| compound | symmetry | theory | result |
|---|---|---|---|
| RbCuCoCl4 | P21/m | r²SCAN+U+rVV10 shifted to the HSE06 gap | refractive index at 589 nm (along b) 1.74; refractive index at 589 nm (perpendicular to the ab plane) 1.75; refractive index at 589 nm (along a) 1.89 |
| RbAgNpS3 | Cmcm | r²SCAN+rVV10 shifted to the HSE06 gap | refractive index at 589 nm (along a) 3.06; refractive index at 589 nm (along b) 2.33; refractive index at 589 nm (along c) 3.02 |
| BaCa2CdBr8 | P2/m | r²SCAN+rVV10 shifted to the HSE06 gap | refractive index at 589 nm (at 30° from c) 1.84; refractive index at 589 nm (at 31° from a) 1.85; refractive index at 589 nm (along b) 1.87 |
| LaMgAuP2 | P3m1 | r²SCAN shifted to the HSE06 gap | refractive index at 589 nm (across c) 4.58; refractive index at 589 nm (along c) 5.24 |